compound, symmetry, functional, remark, Wiedemann–Franz estimate of κe at T = 300 K [W/(m K)], K/μ, vl [km/s], sound velocity vT (shear mode) [km/s], mean sound speed [km/s], Debye temperature θD [K], minimum phonon thermal conductivity [W/(m K)]
Hf4AlC2Se, P-6m2, DFT (r2SCAN), "metallic, and in good metals electrons carry most of the heat", 42, 1.29, 5.39, 3.33, 3.67, 432, 1.0